Simulation summary

Calculations on trigonal Bi<sub>3</sub>Ni<sub>4</sub>PTe<sub>4</sub> (P3m1) with revTPSS (remark: doubtful: it includes the strain energy of another functional's geometry) yield an energy of mixing from NiPTe and NiBiTe in the P3m1 structure of 9.891 meV/atom.